Calculated properties

We ran MACE-MPA-0 (machine-learned potential) on Y12AlSn3 (P4/mmm) and found that its bulk modulus B0 is 43 GPa.

We ran r2SCAN meta-GGA on orthorhombic Ta2NbGe2Si4 (Fmm2) and found that its bulk modulus B0 is 176 GPa.

We ran r2SCAN meta-GGA on orthorhombic CdCu2SiS2Se2 (Fmm2) and found that its bulk modulus B0 is 73 GPa.

When Ca2Mo2NO5 (P4/mmm) is calculated with DFT (PBEsol), the bulk modulus B0 is 208 GPa.

We ran MACE-MPA-0 (machine-learned potential) on monoclinic NiTa3O8 (Cm) and found that its bulk modulus B0 is 153 GPa.

We ran PET-MAD-S 1.6+D3(BJ) (machine-learned potential) on triclinic ordered Ca0.5Sr0.5PTe1.5Se1.5 (P1) and found that its bulk modulus B0 is 25 GPa.

We ran HSE06 hybrid DFT on tetragonal ordered Rb0.5K0.5BaP (P-4m2) and found that its bulk modulus B0 is 25 GPa.

We ran GFN1-xTB (tight binding) on ScTi3N4 (P63/mmc) and found that its bulk modulus B0 is 164 GPa.

We ran SevenNet-l3i5 (machine-learned potential) on orthorhombic Co2Ru3Re (Amm2) and found that its bulk modulus B0 is 283 GPa.

We ran PET-MAD-S 1.6 (machine-learned potential) on rhombohedral AlB4Sb3As2 (R3m) and found that its bulk modulus B0 is 92 GPa.

We ran DFT (PBEsol) on cubic SnAuSb (F-43m) and found that its bulk modulus B0 is 79 GPa.

We ran DFT (PBEsol) on hexagonal In2CaAs2 (P63/mmc) and found that its bulk modulus B0 is 52 GPa.

We ran DFT-LDA on cubic AlLiTl2H6 (Fm-3m) and found that its bulk modulus B0 is 43 GPa.

When tetragonal Ga2MgSe4 (P-42m) is calculated with PET-OMat-S (machine-learned potential), the bulk modulus B0 is 38 GPa.

When AuAg2Sb4 (C2/m) is calculated with DFT (PBEsol), the bulk modulus B0 is 76 GPa.

When tetragonal Al2AgSe4 (P-42m) is calculated with DFT (PBEsol), the bulk modulus B0 is 39 GPa.

When hexagonal V2Sc (P6/mmm) is calculated with r2SCAN meta-GGA, the bulk modulus B0 is 123 GPa.

We ran PET-OMat-S (machine-learned potential) on tetragonal CuSc2Hf (P4/mmm) and found that its bulk modulus B0 is 78 GPa.

We ran PET-OMat-S (machine-learned potential) on rhombohedral MoHf4 (R-3m) and found that its bulk modulus B0 is 113 GPa.

When trigonal GaZnNi4Hf2 (P-31m) is calculated with PET-OMat-S (machine-learned potential), the bulk modulus B0 is 158 GPa.

We ran MACE-MPA-0+D3(BJ) (machine-learned potential) on monoclinic ordered BeCl1.5I0.5 (Cm) and found that its bulk modulus B0 is 9 GPa.

We ran SevenNet-l3i5 (machine-learned potential) on orthorhombic NiCoFeV (Pmmm) and found that its bulk modulus B0 is 229 GPa.

When V2C (I4/mcm) is calculated with PET-OMAD-S (machine-learned potential), the bulk modulus B0 is 274 GPa.

We ran r2SCAN+D3(BJ) on monoclinic C6H9TlF3NO (P21/c) and found that its bulk modulus B0 is 13 GPa.